First-principles data

Task: estimate the r2SCAN+rVV10 result for the etch step (*Ge)(*Si)GeF2 + HF(g) → (*Si)GeF3 + *GeH (HF breaking the Ge-Ge back bond; once the site has reacted with 1 F2) on (100) surface of Si0.5Ge0.5 in the 2×1 reconstruction with one F at each end of every dimer (at the Ge that starts bonded to F at 1.72, F at 1.78, Si at 2.40 and Ge at 2.43 Å, whose 2.43 Å bond breaks, 1.22 nm² cell) (remark: one random arrangement of the alloy).
Answer: Ge-F distance at the transition state (a bond that the reaction forms) 1.90 Å, Ge-H distance at the transition state (a bond that the reaction forms) 1.80 Å, fluorine–hydrogen separation in the transition state for the bond that breaks 1.18 Å, TS bond distance of the Ge–Ge bond cleaved in the reaction 3.01 Å and transition-state imaginary frequency ν‡ (lower limit) 754 cm^-1